Calculated properties

crystal & system & theory & minimum Au–I bond length [Å] & longest Au–I bond length [Å] \\
\hline
[AuI3]²⁻(aq) & trigonal planar, singlet & B3LYP-D4/C-PCM with no outer waters & 2.750 & 2.945 \\